First-principles data

At the r2SCAN molecular dynamics level, the recoil ejection of Si(OH) from the surface of Si0.5Ge0.5(100), with OH on each dimer's Si and H on its Ge, on alternate sides of the row (kick along the outward normal to the group Si(OH) as a whole, which has 2 Si-Ge and 1 Si-Si bonds to the surface and whose Si lies 2.13 Å below the highest atom, 1.22 nm² cell at 0 K, one trajectory after a recoil of 8.098 eV) shows a F_restoring on Si(OH) at t = 8.8 fs of 3.38 eV/Å, a F_restoring on Si(OH) at t = 19.3 fs of 4.35 eV/Å, a F_restoring on Si(OH) at t = 31.3 fs of 2.30 eV/Å, a F_restoring on Si(OH) at t = 46.3 fs of 1.05 eV/Å, a F_restoring on Si(OH) at t = 62.8 fs of 1.08 eV/Å and a F_restoring on Si(OH) at t = 80.8 fs of 0.83 eV/Å.